| formula | symmetry | system | method | remark | result |
|---|---|---|---|---|---|
| B2 IrAl | Pm-3m | at 6 GPa | DFT (r2SCAN) | doubtful | density of electronic states g(E) within roughly 0.2 eV on either side of the Fermi level 0.193 states/eV per atom |
| fluorite-type PtGa2 | Fm-3m | (110) plane strained biaxially by -2% | DFT-PBE | - | density of electronic states g(E) within roughly 0.2 eV on either side of the Fermi level 0.371 states/eV per atom; ⟨vF⟩ 10.64 10⁵ m/s; half-trace of the in-plane stress tensor (compression negative) -2.734 GPa |
| rocksalt titanium carbide | Fm-3m | [110], [001] shear strain component = +1.12% | DFT-PBEsol | - | density of electronic states g(E) within roughly 0.2 eV on either side of the Fermi level 0.150 states/eV per atom; ⟨vF⟩ 5.504 10⁵ m/s; free-carrier plasma energy averaged over all directions 3.583 eV; bulk resistivity × MFP, directional mean 23.62 10⁻¹⁶ Ω m²; strain energy 0.651 meV atom⁻¹; stress in shear 1.890 GPa |
| tantalum tungsten silicide TaWSi | P3m1 | - | DFT (r2SCAN) | - | density of electronic states g(E) within roughly 0.2 eV on either side of the Fermi level 0.496 states/eV per atom; ⟨vF⟩ 5.962 10⁵ m/s; free-carrier plasma energy averaged over all directions 5.434 eV; ħω_p,ab 5.311 eV; Drude ħω_p (c-axis component) 5.674 eV; bulk resistivity × MFP, directional mean 10.53 10⁻¹⁶ Ω m² |